Formula	System	Method	Remark	Thermochemical threshold energy at 0 K [eV]
gas-phase dissociative electron attachment e⁻ + WCl5(OtBu) → WCl5⁻ + OtBu	-	ωB97M-V//ωB97X-D3(BJ)	not checked against measurements; far from the other functionals	-0.77
gas-phase dissociative electron attachment e⁻ + CuF(hfac) → Cu(hfac)⁻ + F	hfac: hexafluoroacetylacetonato	B2GP-PLYP-D3(BJ)//ωB97X-D3(BJ)	not checked against measurements	1.63
electron-attachment-induced fragmentation of vapor-phase MgCl(NiPr2) into Mg(NiPr2)⁻ and neutral Cl	-	PBE0-D3(BJ)//ωB97X-D3(BJ)	not checked against measurements	3.86
gas-phase dissociative electron attachment e⁻ + TeMe(OSiMe3) → Te(OSiMe3)⁻ + CH3	-	r2SCAN-D4//ωB97X-D3(BJ)	not checked against measurements	0.11